hexagonal InHf$_{4}$MgN$_{2}$ (P$\bar{6}$m2, no. 187), (11$\bar{2}$0)-oriented surface, slab thickness = 4.8 Å by PBEsol -> E$_{vac}$ − E$_{F}$ 3.59 eV